[PBEsol on r2SCAN geometries] hexagonal NbSi2 (space group P6222), vanadium diffusion by exchange with a vacancy, on Nb's site, paired with a vacancy of Nb (remark: not checked against measurements): E_b(solute–vacancy), with E_b > 0 for attraction = 0.10 eV
[optB86b-vdW on r2SCAN geometries] trigonal NTa2 (space group P-31m), Cd diffusion by exchange with a vacancy, on Ta's site, paired with a vacancy of Ta (remark: not checked against measurements): E_b(solute–vacancy), with E_b > 0 for attraction = 0.47 eV
[optB86b-vdW on r2SCAN geometries] NbB2 (space group P6/mmm), Mo migration by the vacancy mechanism, on Nb's site, paired with a vacancy of Nb (remark: not checked against measurements): E_b(solute–vacancy), with E_b > 0 for attraction = 0.06 eV
[PBEsol on r2SCAN geometries] hexagonal B2Ti (space group P6/mmm), La diffusion by exchange with a vacancy, on Ti's site, paired with a vacancy of Ti (remark: not checked against measurements; may not be converged with the cell's size): E_b(solute–vacancy), with E_b > 0 for attraction = 0.36 eV
[RPBE on r2SCAN geometries] cubic AlSc (space group Pm-3m), W diffusion by exchange with a vacancy, on Al's site, paired with a vacancy of Al (remark: not checked against measurements): E_b(solute–vacancy), with E_b > 0 for attraction = -0.13 eV
[RPBE on r2SCAN geometries] hexagonal NTa (space group P-6m2), Zn diffusion by exchange with a vacancy, on N's site, paired with a vacancy of N (remark: not checked against measurements; may not be converged with the cell's size): E_b(solute–vacancy), with E_b > 0 for attraction = 0.82 eV
[optB86b-vdW on r2SCAN geometries] tetragonal MoSi2 (space group I4/mmm), Be diffusion by exchange with a vacancy, on Si's site, paired with a vacancy of Si (remark: not checked against measurements; may not be converged with the cell's size): E_b(solute–vacancy), with E_b > 0 for attraction = -0.46 eV
[RPBE on r2SCAN geometries] cubic AlIr (space group Pm-3m), Ru diffusion by exchange with a vacancy, starting from Ru on Al's site and a vacancy of Al, whose lowest pair has Ru moved to Ir's site (remark: not checked against measurements; the host rearranges differently round the pair and the lone vacancy): E_b(solute–vacancy), with E_b > 0 for attraction = 0.06 eV
[PBEsol on r2SCAN geometries] NbC (space group Fm-3m), Ga migration by the vacancy mechanism, on Nb's site, paired with a vacancy of Nb (remark: not checked against measurements; the ideal crystal is unstable in this method): E_b(solute–vacancy), with E_b > 0 for attraction = -0.02 eV
[r²SCAN] hexagonal AlCTa2 (space group P63/mmc), Fe diffusion by exchange with a vacancy, on Al's site, paired with a vacancy of Al (remark: not checked against measurements): E_b(solute–vacancy), with E_b > 0 for attraction = -0.13 eV
[PBEsol on r2SCAN geometries] Ti3SiC2 (space group P63/mmc), Ta migration by the vacancy mechanism, starting from Ta on Si's site and a vacancy of Si, whose lowest pair has Ta moved to Ti's site (remark: not checked against measurements; the host rearranges differently round the pair and the lone vacancy): E_b(solute–vacancy), with E_b > 0 for attraction = 0.07 eV
[PBEsol on r2SCAN geometries] cubic CHf (space group Fm-3m), Ag diffusion by exchange with a vacancy, on C's site, paired with a vacancy of C (remark: not checked against measurements): E_b(solute–vacancy), with E_b > 0 for attraction = 0.17 eV